Simulation summary

When oxygen-site sulfur (S_O) (next to 2 Fe) in Ba3ZrFe2O9 (space group P-3m1) (11.1% S) is calculated with PBEsol+DMFT, the largest persistent d-electron local moment in the paramagnet is 3.927 μ_B and the largest instantaneous d-electron local moment is 4.067 μ_B.

We ran evGW@r2SCAN on a neutral Se vacancy (next to 2 Bi and 1 In) in Bi2InSe4I (space group C2/m) (24-atom cell) and found that its theoretical largest energy gap near the Fermi level is 1.552 eV and its theoretical E_gap (HOMO-LUMO) is 1.552 eV.

When Ba2SrIn2As3P (space group Cm) is calculated with r2SCAN, the volume per atom is 29.9 A^3/atom.

When Al substituting for In (5-fold site) in In3GeO6 (space group Cmc21) (1 in 12) is calculated with r2SCAN, the electronic DOS in a window of about ±0.4 eV centered on the Fermi energy is 0.107 states/eV per atom.

When Sc2NbVO8 (space group Amm2) is calculated with HSE06, the average distance between Nb and its 4 nearest neighbours is 1.835 Å.

We ran PBEsol on the Li2BaSrSb2(11-20) surface (space group P-3m1) (12.1 Å film) and found that its surface energy is 0.64 J/m².

When a neutral hydrogen interstitial defect (H_i) in La2RhAl4Ge2 (space group C2/m) (36-atom cell) is calculated with r2SCAN, the largest host-atom relaxation distance is 0.103 Å.

We ran HSE06 on MgPb2Sn2S5 (space group R3m) and found that its theoretical direct gap Eg,dir is 0.579 eV.

We ran HSE06 on Sr2CoCuP2 (space group P-6m2) (remark: doubtful: the run may have ended in a false, metastable or unconverged electronic or spin state) and found that its electronic DOS in a window of about ±0.2 eV centered on the Fermi energy is 0.209 states/eV per atom, its spin polarization P close to the Fermi level is -72.78 % and its largest on-site spin moment is 1.942 μ_B.

When Ni3In4 (space group C2/m) is calculated with r2SCAN, the volume per atom is 17.9 A^3/atom.

We ran SevenNet-0 (machine-learned potential) on strontium mononitride (space group C2/m) and found that its formation energy is -0.56 eV per atom.

We ran r2SCAN+SOC on a neutral helium interstitial defect (He_i) in Ba2Ti2O5 (space group P4/mmm) (36-atom cell, from the pure elements) and found that its defect formation energy is 1.09 eV.

When the Cs2CaI4(100) surface (space group I4/mmm) (6.0 Å film) is calculated with r2SCAN, the electron affinity (EA) is 1.31 eV.

We ran HSE06 on silicon-site lead (Pb_Si) in orthorhombic platinum silicide (space group Pnma) (6.25% Pb) and found that its electronic DOS in a window of about ±0.4 eV centered on the Fermi energy is 0.213 states/eV per atom.

We ran LDA on selenium-site phosphorus (P_Se) (site 2 of 2) in ordered Mg0.5Zn0.5Se (space group Pmc21) (1 in 16) (remark: doubtful: it includes the strain energy of another functional's geometry) and found that its energy of substitution is 2.63 eV.

We ran r2SCAN on the (001) surface of SrNiGe2 (space group Cmcm) (4.2 Å film) and found that its mean NN distance is 2.555 Å, its slab thickness between the outermost nuclei is 2.534 Å and its minimum distance between any two atoms is 2.316 Å.